Calculated properties

| Compound | Case | Method | Remark | Highest harmonic wavenumber of H [cm^-1] | Bader atomic charge of H [e] |
|---|---|---|---|---|---|
| an O vacancy holding one H in amorphous InGaZnO4 (cooled at 3 K/ps) | charge +1, with H bonded to Zn at 1.66 Å, Zn at 1.69 Å, and 2.65 Å from the nearest O | r2SCAN | a learned potential made the glass; this method's wavenumbers just missed their lab check | 1494 | -0.42 |